DFT results

| crystal | space group | case | functional | remark | result |
|---|---|---|---|---|---|
| gas-phase ion-pair formation e⁻ + SbCl2(NHMe) → SbCl(NHMe)⁺ + Cl⁻ + e⁻ | - | - | B2GP-PLYP-D3(BJ)//ωB97X-D3(BJ) | not checked against measurements | thermochemical threshold energy at 0 K 6.89 eV |
| gas-phase dissociation Y(iPr-fmd)2⁻ → Y(iPr-fmd) + iPr-fmd⁻ | - | iPr-fmd: N,N'-diisopropylformamidinato | ωB97M-V//ωB97X-D3(BJ) | not checked against measurements; a ground state's spin is unsure; more diffuse functions might bind the anion more; the ion is at best metastable | dissociation energy at 0 K 2.57 eV |
| oxygen vacancy (V_O) close to the interface between amorphous SiO<sub>2</sub> and amorphous InGaZnO<sub>4</sub> (model 2) | - | 3.0 Å into the amorphous SiO2 from interface 2, at a site bonded to 2 Si | r²SCAN | one site in one model; one charge is only metastable; the same calculation in HSE06 missed its lab check | transition level above valence band of amorphous InGaZnO4 (+2/+1) 2.67 eV |
| gaseous SnMe3I | - | name: iodotrimethyltin | binary-encounter-Bethe (BEB) theory on Hartree-Fock orbitals with an ωB97M-V threshold | not checked against measurements | electron-impact ionization rate coefficient (Maxwellian electrons, kT = 2 eV) 9.1e-16 m³/s; electron-impact ionization rate coefficient (Maxwellian electrons, kT = 3 eV) 6.1e-15 m³/s; electron-impact ionization rate coefficient (Maxwellian electrons, kT = 5 eV) 3.4e-14 m³/s; electron-impact ionization rate coefficient (Maxwellian electrons, kT = 10 eV) 1.5e-13 m³/s |
| the reaction 1/3 Ru(s) + RuH2(PF3)4(g) → 2/3 Ru2P(s) + 10/3 PF3(g) + 2 HF(g) | - | - | RPBE//rev-vdW-DF2 | this method missed its lab check, putting depositions too far uphill | electronic reaction energy 1.67 eV; reaction free energy with each gas at 1 bar (200 °C) -1.62 eV; reaction free energy with each gas at 1 bar (300 °C) -2.27 eV; reaction free energy with each gas at 1 bar (400 °C) -2.91 eV |
| L12 NaPb<sub>3</sub> | - | r2SCAN structure | LAK | - | ballistic conductance per area (across the (001) plane) 0.682 ×10¹⁵ S/m²; ballistic conductance per area (across the (110) plane) 0.737 ×10¹⁵ S/m²; ballistic conductance per area (across the (111) plane) 0.751 ×10¹⁵ S/m² |
| slab model of the tetragonal Hf<sub>0.5</sub>Zr<sub>0.5</sub>O<sub>2</sub> (101) surface (P42/nmc, free-standing, 8 cation layers) | - | indexed on a 3.6 × 3.6 × 5.2 Å cell, Hf and Zr in alternate planes, with 4 H2O taken up on each face per 45 Å² cell | r2SCAN+rVV10 | not checked against measurements | surface stress along the cell's 7.16 Å edge (positive if tensile) -1.54 N/m; surface stress perpendicular to the cell's 7.16 Å edge (positive if tensile) 1.01 N/m; magnitude of the shear surface stress along the cell's 7.16 Å edge 0.00 N/m |
| SiH<sub>3</sub>(NiPr<sub>2</sub>)/TiN(100), clean surface | - | coverage 0.86 per nm², intact | r2SCAN+rVV10 | - | shortest bond from adsorbate H to surface Ti 1.95 Å; shortest bond from adsorbate Si to surface N 1.76 Å; largest change in Si-H bond length on adsorption 0.143 Å; largest change in Si-N bond length on adsorption 0.053 Å; largest change in C-N bond length on adsorption 0.025 Å |
| aqueous Si(NHSiH<sub>3</sub>)<sub>2</sub>(OH)-OSiH<sub>3</sub> + HF reaction (Si–O cleavage, silicon oxynitride cluster model) | - | 3 further explicit waters, etchant at 1 mol/L, associative path | ωB97M-V/SMD//B3LYP-D4 | this method missed its lab check | Gibbs energy barrier at 25 °C (largest rise from the reactants or any minimum reached first) 52.7 kJ/mol; log10 of the Eyring rate per bond in s⁻¹ (25 °C, 1 mol/L of etchant) 3.6; log10 of the second-order Eyring rate constant per bond in L mol⁻¹ s⁻¹ (25 °C, dilute limit) 3.6 |
| Au<sub>3</sub>Sr<sub>7</sub> | P6<sub>3</sub>mc | r2SCAN structure | r2SCAN + Boltzmann transport with a constant mean free path | this method missed its lab check; the bands' parts of the mean Hall coefficient nearly cancel, so unequal scattering could change even its sign | apparent carrier density from the size of the mean Hall coefficient at 295 K 2.13 ×10²² cm⁻³; Hall mobility at 295 K per nm of mean free path 0.735 cm²/(V s) |
| wurtzite AlN with Nd on 8.33% of the cation sites | - | stress-free, one quasi-random Al44Nd4N48 cell | LDA | the same calculation in r2SCAN+rVV10 missed its lab check | electromechanical coupling kt² 8.2 % |
| low-density a-InGaZnO<sub>4</sub> (ρ = 5.24 g/cm³) | - | O atom (bonded to 1 Ga and 2 Zn at 1.84 to 2.01 Å), defect-free, quenched sample 2 | HSE06 on r2SCAN geometries | such values missed their lab check; a learned potential made the glass | quadrupole coupling C_Q of ¹⁷O 4.01 MHz |
| wurtzite Al0.67Sc0.33N with Ge on 12.5% of the cation sites and compensating vacancies on 4.17% of the cation sites | - | stress-free, one quasi-random Al24Sc16Ge6N48 cell | LDA | the same calculation in r2SCAN+rVV10 missed its lab check | optical permittivity perpendicular to c 5.55; optical permittivity along c 5.81 |
| gas-phase dissociative ionization e⁻ + SiMe(OEt)2 → SiMe(OEt) + OEt⁺ (rearranged) + 2 e⁻ | - | - | PBE0-D3(BJ)//ωB97X-D3(BJ) | not checked against measurements | thermochemical threshold energy at 0 K 9.69 eV |
| NbS | P-6m2 | r2SCAN structure | r2SCAN + Boltzmann transport with a constant mean free path | this method missed its lab check | ordinary weak-field Hall coefficient at 295 K (negative if electron-like) (field along a) -0.796 ×10⁻¹⁰ m³/C; ordinary weak-field Hall coefficient at 295 K (negative if electron-like) (field along c) -1.26 ×10⁻¹⁰ m³/C; ordinary weak-field Hall coefficient at 295 K (negative if electron-like) (averaged over directions) -0.949 ×10⁻¹⁰ m³/C |
| cyclo[C(C(C)(CH))CHCHC(CH<sub>2</sub>)CHCH]* → cyclo[C(C(C)<sub>2</sub>)CHCHC(CH<sub>2</sub>)CHCH]* + H* on Ru(0001) | - | - | rev-vdW-DF2 | this method missed its lab check | activation barrier from the adsorbed reactant 0.47 eV |